* cubic BaBiHfNaO6 in F-43m, -2.25% strain applied along the [110] axis: PBE mean atomic volume 14 Å3/atom
* orthorhombic C5Eu2Lu2Ni2 in Pmm2: PBE+U mean atomic volume 15 Å3/atom